Calculated properties

Ba<sub>2</sub>Au<sub>3</sub>AlSn<sub>4</sub> [P-4m2] / r2SCAN / volume 26.2 Å3/atom
CrRu<sub>5</sub>Ir<sub>6</sub> [Cmmm] / r2SCAN / orbital-resolved DOS at E<sub>F</sub> for Cr 3d (eV⁻¹ per Cr atom) 0.86 / orbital-resolved DOS at E<sub>F</sub> for Ru 4d (eV⁻¹ per Ru atom) 1.05 / orbital-resolved DOS at E<sub>F</sub> for Ir 5d (eV⁻¹ per Ir atom) 0.64
Y<sub>2</sub>Zn<sub>3</sub>Al [Cm] / r2SCAN / product of resistivity and electron mean free path along the least favourable axis 22.0 ×10⁻¹⁶ Ω m²
Y<sub>2</sub>AgGe<sub>2</sub> [C2/m] / r2SCAN / Ge 4p electron count per atom (filled states) 3.2 / occupied Ge 4p band center relative to the Fermi level -2.89 eV